First-principles data

[MACE-MPA-0 (machine-learned potential)] EuPb3 [P4/mmm, tetragonal]: formation energy per atom = -0.4 eV atom⁻¹; vs experimental value: EuPb3 (AuCu3 type, Pm-3m): formation enthalpy = -41.94 kcal/mol (298 K, DTA)